Simulation summary

When the (100) surface of Ru2Ni3Al5 (Cmmm) (8.1 Å film) is calculated with GAM, the work function φ is 4.7 eV.

When the (11$\bar{2}$0) face of rhombohedral Mo$_{2}$GaC (R3m, no. 160) (4.5 Å thick) is calculated with PBEsol, the work function φ is 4.2 eV.

When a film with its surfaces parallel to the (001) planes of Ru$_{2}$Co$_{3}$ (slab thickness ca. 13 Å, Miller indices {110} in the underlying cubic lattice, Cu substitution at the outermost Ru positions) is calculated with HSE06 (remark: doubtful), the work function φ is 4.1 eV.

When the (110) face of cubic MgTaIrZn (F$\bar{4}$3m, no. 216) (13.3 Å thick) is calculated with LDA, the work function φ is 4.6 eV.